SnScSbTe₄, nanosheet by r²SCAN (remark: doubtful) -> VBM depth below vacuum 4.3 eV
InSbSe2Te, sheet, on the lattice of BiSbSe2Te by HSE06 (remark: doubtful) -> VBM depth below vacuum 5.7 eV
CrBr₃, nanosheet by PBE -> VBM depth below vacuum 6.2 eV
InSe, sheet by LDA -> VBM depth below vacuum 6.1 eV
GeSnS₂Se₂, nanosheet, +2.4% uniaxial strain along a shortest lattice vector by LDA -> VBM depth below vacuum 6.3 eV
MoTe₂, nanosheet, +1.6% uniaxial strain in its plane, at right angles to a shortest lattice vector, other dimensions held by PBEsol -> VBM depth below vacuum 5.0 eV
SnSSe, nanosheet by HSE06 (remark: doubtful) -> VBM depth below vacuum 6.9 eV
HfSn₃Se₆S₂, nanosheet, -0.75% biaxial strain in its plane by r²SCAN -> VBM depth below vacuum 6.4 eV